DFT (r2SCAN) predicts that an O atom (bonded to 4 In at 2.13 to 2.31 Å) in In2O3 (amorphous) (pristine, quenched model 4) (remark: such values missed their lab check; a learned potential made the glass) has an oxygen-17 quadrupolar coupling C_Q of 1.95 MHz and a quadrupole asymmetry parameter η of 0.83.
harmonic transition-state theory on RPBE//rev-vdW-DF2 predicts that the reaction Me-amd* → CH3NC(CH3)NCH2* + H* on Ni(111) (Me-amd: N,N'-dimethylacetamidinate) has a log10 of the forward rate constant in s⁻¹ at 200 °C of 7.3, a log10 of the forward rate constant in s⁻¹ at 300 °C of 8.3, a log10 of the forward rate constant in s⁻¹ at 400 °C of 9.1 and a log₁₀(k_−1/s⁻¹), reverse step, per site with θ = 1 for each reacting adsorbate, T = 300 °C of 7.0.
rev-vdW-DF2 gives *CH3CH2CH3 → *CH3CHCH3 + *H on NiSi2(111) (Si-terminated) a transition-state C–H bond length for the bond being broken of 1.54 Å, a rigid-slab imaginary frequency at the first-order saddle point, given as a positive number of 1213 cm-1, a Q_ads^TS (Bader, net) of -0.34 e and a zero-point energy correction to the forward activation energy of -0.16 eV.
RPBE predicts that Si substituting for Sc at the Al3Sc(111)/N-terminated WC-type TaN(0001) coincidence interface (one impurity atom per 0.87 nm², near-coincidence match of 1:4 surface cells, in-plane rotation 0°, misfit accommodated by straining TaN -1.6% and -1.6%) (remark: not checked against measurements; an idealized interface, with no sites tried inside the TaN) has a minimum segregation energy over all sites, relative to a substitutional site in bulk Al3Sc (negative if bound) of -0.61 eV.
harmonic transition-state theory on RPBE//rev-vdW-DF2 predicts that Cl loss from adsorbed SiCl2 to give SiCl* and Cl* on the Ni/Si termination of NiSi(111) in the presence of preadsorbed Si (13.0 atoms nm⁻²) (surface cell area 1.16 nm²) has a log10 of the forward rate constant in s⁻¹ at 200 °C of 6.6, a log10 of the forward rate constant in s⁻¹ at 300 °C of 7.7, a log10 of the forward rate constant in s⁻¹ at 400 °C of 8.5, a log₁₀(k_−1/s⁻¹), reverse step, per site with θ = 1 for each reacting adsorbate, T = 300 °C of 6.4 and a common logarithm of the reaction probability per molecule striking the surface from the gas at 300 °C of 0.0.
r2SCAN+rVV10 predicts that Co_3/Gr (minimum-energy piled-up or vertical arrangement) has a shortest Co-Co distance in the cluster of 2.26 Å, a shortest distance to a surface C atom of 2.20 Å, a net atomic charge summed over the cluster, Bader method of 0.78 e, a ms of the cluster (Hirshfeld, net) of 5.6 μ_B and an adhesion energy relative to the free cluster frozen in its supported geometry (positive = bound) of 1.80 eV.
DFT (r2SCAN) gives an In atom (bonded to 5 O; 3.22 Å from the defect) at interstitial H (charge -1; as a hydroxyl; nearest metals In at 2.6 Å, In at 2.6 Å, In at 2.8 Å, In at 2.9 Å and In at 3.0 Å) in amorphous 10:1:1 indium-gallium-zinc oxide (remark: such values missed their lab check, which had only other elements; a learned potential made the glass; it may ionize in a larger cell; metals trap two of the electrons, and in HSE06 such forms are almost never as stable as charge +1; includes a lasting rearrangement of the glass) a ¹¹⁵In C_Q of 223 MHz and a quadrupole asymmetry parameter η of 0.54.
HSE06 on r2SCAN geometries gives an In atom (neighbours O at 2.10, 2.12, 2.13 and 2.19 Å; H at 1.81 Å; nearest metal Zn at 3.11 Å; 1.81 Å from the defect) at interstitial H (charge -1; as H on metal; nearest metals In at 1.8 Å, Ga at 1.9 Å, Zn at 3.3 Å, In at 3.4 Å and In at 3.4 Å) in amorphous 2:2:1 indium-gallium-zinc oxide (remark: such values missed their lab check, which had only other elements; a learned potential made the glass; usually not the lowest form at this charge; includes a lasting rearrangement of the glass; the sign means little, as η is near 1) a ¹¹⁵In C_Q of -70 MHz and a quadrupole asymmetry parameter η of 0.91.
DFT (r2SCAN) gives interfacial Mn at coincident Mo(110)/3C-SiC(111) (Si-terminated) (one impurity atom per 0.84 nm², near-coincidence match of 6:5 surface cells, in-plane rotation 19.5°, misfit accommodated by straining SiC 2.3% and 0.2%) (remark: not checked against measurements; an idealized interface, with no sites tried inside the SiC) a surface segregation energy E_seg^surf relative to substitution in bulk Mo, solute on the Mo fracture surface (negative if bound) of -0.79 eV.
LAK with a full core hole on r2SCAN geometries predicts that an O atom (neighbours In at 2.09 Å (which has 4 O), In at 2.15 Å (5 O), In at 2.21 Å (5 O), In at 2.44 Å (6 O); 1.77 Å from the defect) at an O vacancy (charge +2; the missing O was bonded to 4 In; nearest metals In at 1.7 Å, In at 2.1 Å, In at 2.3 Å, In at 2.5 Å and Zn at 3.2 Å) in amorphous 5:1:6 indium-gallium-zinc oxide (broadening width 1 eV, energies corrected to reproduce the experimental peak in ZnO) (remark: not checked against measurements; a learned potential made the glass; includes a lasting rearrangement of the glass) has a peak absorption cross section at the oxygen K edge (1st peak out of 4) of 1.14 Mb, a X-ray absorption cross-section σ at the 2nd of 4 O K-edge peaks of 0.57 Mb, a σ_peak (O K-edge XAS, peak 3 of 4) of 0.51 Mb and a photoabsorption cross-section σ at O K-edge peak 4 of 4 of 0.46 Mb.
transition-state theory on rev-vdW-DF2//r2SCAN+rVV10 predicts that the reaction O-H* + HfCl4 → O-HfCl3* + HCl (first ligand exchange) on α-quartz SiO2(10-10) with 7.6 vicinal silanols per nm² (1.31 nm² surface cell) (remark: r2SCAN+rVV10 missed its lab check on barriers; a lower path may exist) has a log10 of the rate constant in s⁻¹ from the adsorbed state at 300 °C of 7.9 and a log10 of the rate constant in s⁻¹ from the adsorbed state at 400 °C of 8.7.
ωB97M-V/SMD//B3LYP-D4 gives the aqueous cleavage of the Ge-Ge bond of GeH2(GeH3)-GeH3 (a cluster model of germanium) by two HF (microsolvated by 3 additional H2O, c(preassociated etchant) = 1 mol/L, direct path without an adduct) (remark: this method missed its lab check; ωB97M-V's barriers for Ge and SiGe are far above those from measured etch rates) a gas-phase electronic contribution to the activation free energy at 25 °C of 156.4 kJ mol⁻¹, a continuum solvation contribution to the Gibbs energy of activation at 25 °C of -37.9 kJ mol⁻¹, a ΔZPVE term in ΔG‡ (25 °C) of -6.1 kJ mol⁻¹, a thermal enthalpy term ΔH‡_therm of the Gibbs energy of activation at 25 °C of 2.5 kJ mol⁻¹ and a −TΔS‡ at 25 °C of 48.3 kJ mol⁻¹.
PBEsol at r2SCAN's lattice predicts that Zn-site Mg next to Ga-site Si in monoclinic InGaZnO4 (space group P2/m) (ordered rows of Ga and Zn, defect charge +1, C1 point symmetry) has an average distance between the defect Si atom and 4 neighboring O atoms of 1.681 Å.
PBEsol on r2SCAN geometries predicts that vacancy-mediated Ta diffusion in cubic Al3Sc (space group Pm-3m) (Al-site substitutional–vacancy pair, vacancy also on the Al site) (remark: not checked against measurements) has an impurity–vacancy binding energy (positive if attractive) of 0.10 eV.
CCSD(T)//ωB97X-D3(BJ) gives the gas-phase dissociation BMe2(NH2) → BMe(NH2) + CH3 (remark: not checked against measurements) a dissociation energy at 0 K of 4.41 eV.
G₀W₀@r2SCAN + r2SCAN relaxation energies predicts that C-site Mg in 4H-SiC (Wyckoff 2a site, 4-fold coordinated by Si, mean neighbour distance 1.89 Å) (remark: an unsure finite-size correction; the host's gap may be too narrow; not converged with the cell's size; not checked against measurements) has a (4+/3+) level relative to the valence band maximum of 0.81 eV.
r2SCAN+rVV10 predicts that a polar o-phase (Pca21) Hf0.5Zr0.5O2 (001) film with 6 layers of metal ions and vacuum on both sides (polar axis c, Hf and Zr in alternate planes, with 1 × (O replaced by N on the positive face and H⁺ added on the negative face) per 26 Å² cell) (remark: not checked against measurements; sensitive to the arrangement of H; the k-mesh can miss a band edge) has an IP of the P+ surface of 7.41 eV, an ionisation energy at the polarisation's negative face of 5.88 eV, an EA (positive polar face) of 3.84 eV, an electron affinity χ of the negatively poled surface of 2.31 eV and a calculated bandgap (counting any surface states) of 3.57 eV.
rev-vdW-DF2 gives CHNH2* → CHNH* + H* on Co/Si-terminated CoSi2(110) (remark: this method missed its lab check) an activation energy (Ea) relative to the adsorbed reactant state of 0.92 eV.
ωB97M-V/SMD//B3LYP-D4 with no outer waters predicts that the aqueous [MnF6]³⁻ ion (octahedral coordination, spin multiplicity 5) has a minimum manganese–fluorine Wiberg bond index of 0.19 and a largest Mn–F Wiberg bond order of 0.40.
rev-vdW-DF2 gives the formation of HCO* and OH* from HCOOH* on rhodium (111) precovered with CO at an areal density of 9.9 × 10¹⁴ cm⁻² (surface cell area 1.01 nm²) (remark: not checked against measurements) a surface reaction energy ΔE, each adsorbate in its own cell of 0.82 eV.
RPBE on r2SCAN+rVV10 geometries gives one V atom on free-standing pristine monolayer GaS (remark: not checked against measurements; assumes that the spin changes freely) a through-plane migration barrier across the sheet from the deepest site of 1.46 eV.
rev-vdW-DF2 gives one Br atom replacing one Si atom 4.4 Å under the Si-terminated (112) face of MoSi2 in its tetragonal form a vertical position of Br above the clean surface's outermost atoms of -4.29 Å, an off-center displacement of Br of 0.06 Å, a Br–Mo nearest-neighbour distance of 2.55 Å, a Br–Si nearest-neighbour distance of 2.75 Å, a Br Bader charge of -0.50 e and a largest atomic displacement in the host lattice of 0.31 Å.
scalar-relativistic ωB97M-V gives the He–Fe pair (neutral atoms, isolated) (ΔE = E_pair − ΣE_atom, lowest electronic state identified) (remark: not checked against measurements) a two-body interaction energy at 2 Å separation of 0.607 eV, a two-body interaction energy at 2.2 Å separation of 0.407 eV, a two-body interaction energy at 2.4 Å separation of 0.260 eV, a two-body interaction energy at 2.6 Å separation of 0.159 eV, a two-body interaction energy at 2.8 Å separation of 0.093 eV and a two-body interaction energy at 3 Å separation of 0.053 eV.
r2SCAN+rVV10 predicts that an O atom (bonded to H and C, and to Ir of the surface; donating an H bond to O) of intact adsorbed acetylacetone (enol) on clean Ir(111) surface (coverage = 0.98/nm2) has an O-H bond distance of 1.01 Å, an O-C bond distance of 1.41 Å, an O–Ir(surf) bond length of 2.36 Å, a donated H-bond length (H···O) of 1.60 Å and a height along the surface normal, measured from the adsorbate-free slab's topmost heavy atom of 2.3 Å.
DLPNO-CCSD(T)/CBS//B3LYP-D4 plus ωB97M-V/SMD solvation gives the aqueous cleavage of the Ge-Si bond of Ge(SiH3)(OH)2-SiH3 (a cluster model of SiGe) by OH⁻ (3 further explicit waters, etchant at 1 mol/L, associative path) (remark: this method missed its lab check) a G_rel of the product complex (25 °C, reference: infinitely separated reactants) of -21.3 kJ mol⁻¹.
harmonic transition-state theory on r2SCAN+rVV10//rev-vdW-DF2 predicts that CH3C* dissociation into CH3* and C* on the Si-terminated NbSi2(10-12) surface (remark: the same calculation in rev-vdW-DF2 missed its lab check on barriers; the surface itself rearranges) has a log10 of the forward rate constant in s⁻¹ at 200 °C of -10.3, a log10 of the forward rate constant in s⁻¹ at 300 °C of -6.2, a log10 of the forward rate constant in s⁻¹ at 400 °C of -3.2 and a log₁₀(k_−1/s⁻¹), reverse step, per site with θ = 1 for each reacting adsorbate, T = 300 °C of -4.0.
r2SCAN + Boltzmann transport with a constant relaxation time predicts that tetragonal YNi2P2 (space group I4/mmm) (r2SCAN-relaxed structure) (remark: this method missed its lab check on Hall coefficients for a constant mean free path) has a low-field ordinary Hall constant at 295 K for a field applied along the a direction (positive if hole-like) of 1.12 ×10⁻¹⁰ m³/C, a weak-field ordinary Hall constant at 295 K for a c-axis field (positive if hole-like) of 1.75 ×10⁻¹⁰ m³/C and a directionally averaged low-field Hall coefficient R0 at T = 295 K of 1.33 ×10⁻¹⁰ m³/C.
CCSD(T)//PBE0-D3(BJ) predicts that the gas-phase reaction SnMe3(GeH3) → SnMe3 + GeH3 has a bond dissociation enthalpy at 298 K of 276.0 kJ mol⁻¹.
hybrid DFT (HSE06) gives Cu3Au-type ZrIr3 (remark: not checked against measurements) a spin-summed Fermi surface area of 32.5 Å⁻², an average Fermi velocity of 7.94 ×10⁵ m/s and a DOS at EF of 0.472 states/(eV atom).
r2SCAN-D4//ωB97X-D3(BJ) predicts that the gas-phase reaction Si(CH3)3(NHSi(CH3)3) + Si(NH2)4 → Si(CH3)3(NHSi(NH2)3) + Si(CH3)3(NH2) (second reactant: a molecular model of an amino group; surface modeled: silicon nitride) (remark: not checked against measurements) has a ΔH_rxn at 298 K of 0.7 kJ mol⁻¹.
PBEsol on r2SCAN+rVV10 geometries gives a freestanding (-111)-oriented monoclinic HfO2 (P21/c) thin film with a thickness of 6 cation layers (bare, doped with 1 La for Hf and 1 interstitial H per 44 Å² cell, dopants in the second cation layer) (remark: not checked against measurements) a dopant solution energy (H2O and hexagonal La2O3 consumed, monoclinic HfO2 formed) of 0.810 eV per La and a doping-induced change in the vacuum level difference (dopant-side surface minus opposite surface) of 0.61 eV.
rev-vdW-DF2 on r2SCAN+rVV10 geometries gives the reaction Al-N + H2O → Al-OH + H-N of one molecule with one Al-N bond in amorphous phase of AlN (averaged over 2 representative bonds) (remark: the same calculation in r2SCAN+rVV10 missed its lab check on reaction energies; a learned potential made the glass; the search is unsure in glasses with a metal; many such bonds gave no path; at some sites the attacked bond doesn't fully break) an overall reaction energy from the free gas molecule and guest-free glass to the product (negative if downhill) of 1.15 eV.